First-principles data

Crystal & Space group & Case & Theory & Result \\
\hline
Al$_3$N$_2$As & I$\bar{4}$m2, #119 & Se substituting for As, -0.75% biaxial strain in the (001) plane (indexed on the ordered cell), 20% Se doping & PBEsol & unit cell dimension a 3.395 Å; unit-cell parameter c 14.25 Å; mean dopant-site bond length (CN = 4) 2.396 Å; volume change per atom 0.057 % \\
NbCr$_2$Se$_6$ & C2/m, #12 & - & r²SCAN+rVV10 & unit cell dimension a 13.40 Å; b-axis lattice constant 3.542 Å; unit-cell parameter c 8.423 Å; ρ$_{calc}$ 5.825 g/cm³; average nearest-neighbor distance 2.507 Å; angle between the a and c axes of the conventional cell 106.9 deg \\